DFT results

1. CH3OH(ads) → CH3(ads) + OH(ads) on HfSi(210) (Si termination, cell axes b < c < a): r2SCAN+rVV10//rev-vdW-DF2 (remark: not checked against measurements) ΔE_rxn (species adsorbed separately) -0.82 eV
2. w-aluminum nitride, B_Al–Sc_Al, charge 0, C1 symmetry, atom: the defect's B, with 4 N as neighbours: r2SCAN largest eigenvalue of the on-site force-constant matrix (all other atoms held fixed) 17.9 eV/Å², middle eigenvalue of the on-site force-constant matrix with all other atoms held fixed 15.2 eV/Å², lowest eigenvalue of the single-atom Hessian (all other atoms frozen) 13.1 eV/Å²
3. SiO2(0001) (α-quartz, bare, siloxane termination), reaction ZrCl4 → ZrCl3* + Cl* (dissociative adsorption), in-plane supercell area of 1.44 nm²: HSE06-D3(BJ)//r2SCAN+rVV10 (remark: one edge is a state of the slab's back) calculated thin-slab band gap with surface states for the starting surface 7.71 eV, highest occupied orbital energy E_HOMO of the unreacted slab (vacuum level at zero) -9.72 eV, pre-reaction slab LUMO (vs. vacuum) -2.01 eV, calculated transition-state bandgap of the thin slab with surface states included 5.73 eV
4. hexagonal La2O3 (space group P-3m1), F on O's site next to Zr on La's site, charge +1, spin 1/2, on the O site with 6 La at a mean 2.73 Å, about C1 symmetry: r2SCAN on HSE06 geometries net spin magnetization summed over all F sites 0.00 electrons, net spin magnetization summed over all La sites 0.29 electrons, net spin magnetization summed over all O sites 0.41 electrons, net spin magnetization summed over all Zr sites 0.29 electrons
5. amorphous In-Ga-Zn oxide (In:Ga:Zn = 3:1:1), In atom (bonded to 5 O at 2.10 to 2.26 Å), defect-free, quenched sample 7: r2SCAN with semicore states (remark: such values missed their lab check, which had only other elements; a learned potential made the glass) ¹¹⁵In quadrupolar coupling constant C_Q -276 MHz
6. CH3CCHC(CH2)O on Al-terminated NiAl(100): rev-vdW-DF2 (remark: this method missed its lab check) formation energy referenced to gas-phase CH4, H2O and H2 2.89 eV
7. Sb2Te3 (antimony telluride), Sb primary knock-on atom (PKA), tetradymite, 6 × Te coordination, 140-atom box at 0 K, r2SCAN+rVV10 equilibrium lattice, recoil about 3° off [0001] and 53° off a bond, impact parameter 2.2 Å to the Te atom 4.8 Å downstream, one 4.38 eV trajectory: r2SCAN molecular dynamics displacement of the primary knock-on atom from its lattice site at 8.04 fs 0.21 Å, displacement of the primary knock-on atom from its lattice site at 11.76 fs 0.31 Å, displacement of the primary knock-on atom from its lattice site at 16.13 fs 0.42 Å, displacement of the primary knock-on atom from its lattice site at 25.19 fs 0.64 Å, displacement of the primary knock-on atom from its lattice site at 35.01 fs 0.86 Å, displacement of the primary knock-on atom from its lattice site at 52.52 fs 1.18 Å
8. monoclinic hafnium oxide, Al_Hf–W_Hf, charge -2, spin 3/2, about C1 symmetry, nucleus: Hf with 7 O at 1.99 to 2.29 Å, 3.83 Å from the atom with the most spin: HSE06 (remark: hardly checked against measurements for such a metal; the isotropic part lacks core polarization) ¹⁷⁷Hf A-tensor eigenvalue of smallest magnitude 4.92 MHz, ¹⁷⁷Hf principal hyperfine coupling constant (middle by magnitude) 5.77 MHz, largest-magnitude principal value of the ¹⁷⁷Hf hyperfine tensor 6.12 MHz
9. the reaction Ir(MeCp)(cod)* → Ir(cyclo[C(CH2)CHCHCHCH])(cod)* + H* on Ir(211) precovered with 7.7 CO per nm², 1.82 nm² cell, cod: 1,5-cyclooctadiene: harmonic transition-state theory on optB88-vdW//rev-vdW-DF2 (remark: the same calculation in rev-vdW-DF2 missed its lab check on clean surfaces' barriers; any barrier to entering the layer is left out; may be too fast, as any rise to the separated fragments isn't counted) log10 of the reactive uptake coefficient at 300 °C, excluding site blocking by the layer 0.0
10. reaction 5 TiCpCl3(g) + 7 SiH3N(CH3)2(g) → Ti5Si3(s) + 4 cyclo[CH(SiH3)CHCHCHCH](g) + CpH(g) + 7 CH3NCH2(g) + 15 HCl(g): ωB97M(2) with measured sublimation enthalpies and rev-vdW-DF2's formation energy of the solid (remark: the same calculation in ωB97M-V missed its lab check) reaction enthalpy at 298 K 25.43 eV
11. the aqueous cleavage of the Si-O bond of Si(CH3)(OH)2-OSiH3 (a cluster model of a low-k organosilicate) by acid hydrolysis with H3O⁺, 4 further explicit waters, etchant at 1 mol/L, associative path: LC-ωPBE-D3(BJ)/SMD//B3LYP-D4 (remark: this method missed its lab check; the change with temperature is unreliable; probably too high, as the hydronium must stay beside the bond) log10 of the Eyring rate constant per bond (s⁻¹) at 80 °C and 1 M etchant -1.1, log10 of the Eyring rate constant per bond (s⁻¹) at 160 °C and 1 M etchant -0.4
12. aqueous-phase reaction of HF plus H3O⁺ with the zirconium silicate model cluster Zr(OH)3–OSi(OH)3 that breaks the Zr–O bond, with 3 extra waters treated explicitly, 1 mol L⁻¹ preassembled etchant, metal first coordinates the incoming group: r2SCAN-D4/SMD//B3LYP-D4 (remark: this method missed its lab check; the metal has fewer neighbors than in many solids, so may react far more easily than its film; the metal may hold too few waters; ωB97M-V's barriers on metals are below measured ones; forms with a further bridge, which can be much lower, were left out) largest free energy barrier at 25 °C measured from the reactants or any preceding minimum 52.5 kJ/mol, log10 of the Eyring rate constant per bond (s⁻¹) at 25 °C and 1 M preassociated etchant 3.6
13. yttrium and fluorine co-doped monoclinic Hf0.5Zr0.5O2 (P21/c) with cation-site and anion-site dopant fractions of 3.12% and 1.56% respectively, stress-free, Zr16Hf15YO63F SQS supercell, one configuration: r2SCAN (remark: not checked against measurements) energy relative to the polar orthorhombic Pca2_1 phase -52.3 meV per formula unit
14. SiH2Cl2* → SiH2Cl* + Cl* on Br-precovered, Si-terminated NbSi2(10-12) (6.5 Br/nm²), in-plane cell area 1.53 nm²: rev-vdW-DF2 (remark: this method missed its lab check on clean surfaces' barriers; the surface itself rearranges; the layer rearranges into a higher form than its reference, and a lower one may exist; only an estimate, as no saddle converged) reverse activation barrier from the separately adsorbed products 0.77 eV, transition-state level on the energy profile, with the gas-phase reactant as zero 0.81 eV
15. cubic AlSc (space group No. 221), Cr_Sc center: optB86b-vdW on r2SCAN geometries (remark: not checked against measurements) solution energy of Cr relative to bulk Cr and bulk Sc 1.56 eV
16. the second intermediate in the aqueous cleavage of the Si-Si bond of SiH3-SiH3 (a cluster model of silicon) by NH3, 3 further explicit waters, etchant at 1 mol/L, direct path with no adduct; at this point: with the bond broken and a new group on the center: ωB97M-V/SMD//B3LYP-D4 partial charge on the central Si from IAO population analysis 0.96 e, IAO charge on the leaving Si -0.28 e
17. wurtzite gallium nitride, Pd_Ga center, charge 0, spin 3/2, about C3v symmetry, nucleus: Pd with 4 N at 2.09 Å, part of the defect and with the most spin: PBEsol on HSE06 geometries net unpaired spin inside the atomic Voronoi polyhedron 1.306 electrons
18. 4H-silicon carbide, F_C–Sc_Si, lowest-energy configuration for each charge state: HSE06 (remark: its two charges lie on unlike sites or axes; not checked against measurements) (+/0) charge transition level above the VBM 1.60 eV, ∂(ε(+1/0) − E_VBM)/∂P 7 meV/GPa, pressure coefficient of the energy separation from the (+1/0) level up to the CBM -5 meV/GPa
19. InN(0001):H, reaction GaCl(g) + H* → GaHCl* (insertion in a surface bond) at a surface In atom, 0.75 ML H coverage, 1.30 nm² surface cell: r2SCAN+rVV10 length of the newly formed Ga-In bond in the product 2.63 Å, length of the newly formed Ga-H bond in the product 1.54 Å
20. amorphous oxide with a metal composition of In:Ga:Zn = 1:3:2, O atom (bonded to 1 In, 1 Ga and 1 Zn at 1.82 to 2.24 Å), quenched sample no. 6, free of defects: LAK on r2SCAN geometries (remark: such values missed their lab check; a learned potential made the glass) ¹⁷O QCC (C_Q) 2.48 MHz
21. orthorhombic NiSi (nickel monosilicide) (space group No. 62), P_i center, preferred site: substitutional P_Si with a Si_Ni antisite and an off-lattice Ni, nearest neighbours of P: 5 Ni, 2 Si, μ_P from P2(g): r2SCAN (remark: not checked against measurements; the lowest interstitial has a host atom off its site, which may take a high barrier to reach; in the undisturbed crystal it would dissolve less, bind to vacancies much more strongly and perhaps move faster) E_sol (no ZPE) 1.80 eV, heat of solution with zero-point correction 1.84 eV
22. CH2 on the (111) surface of rhodium precovered with 3.0 PF3 species per nm², in-plane cell area 1.01 nm²: r2SCAN+rVV10//rev-vdW-DF2 (remark: the same calculation in rev-vdW-DF2 missed its lab check on clean surfaces; the slab's lower magnetic state isn't used) formation energy referenced to gas-phase CH4 and H2 0.63 eV, change in E_ads with respect to the pristine surface (positive = less strongly bound) 0.02 eV
23. CH3CH2OH(ads) → CH3CHOH(ads) + H(ads) on Mo(110) at a C6H6 precoverage of 1.7 nm⁻², in-plane cell area 1.75 nm²: r2SCAN+rVV10//rev-vdW-DF2 (remark: the same calculation in rev-vdW-DF2 missed its lab check on clean surfaces' barriers; any barrier to entering the layer is left out) transition-state level on the energy profile, with the gas-phase reactant as zero -0.23 eV
24. interstitial O in amorphous In-Ga-Zn oxide (In:Ga:Zn = 2:1:1), at a site where it rests at charge 0 as a peroxide ion, with O bonded to In at 2.12 Å, In at 2.22 Å, and O bonded to Zn at 2.01 Å, In at 2.16 Å, Fermi level at the conduction band minimum, against ½O2: HSE06 (remark: a learned potential made the glass; not checked against measurements, and a related check on crystals missed; a single hole may be bound too weakly; one site in one model) energy required to form the defect in charge state -1 0.63 eV